First-principles data

α-cristobalite SiO2(101) with a surface NH2 density of 4.9 nm⁻², band of the N-H stretch of weakly hydrogen-bonded NH2 bonded to Hf and Si (the lower in wavenumber of 2 such; one mode per cell) at the reacting site after the step N-H* + Hf(NEtMe)4 → N-Hf(NEtMe)3* + HNEtMe, in-plane cell area of 1.6 nm²
functional: PBEsol
remark: such values missed their lab check in r2SCAN+rVV10; one of several forms of this termination; the product may have lower forms
ω_harm: 3085 cm⁻¹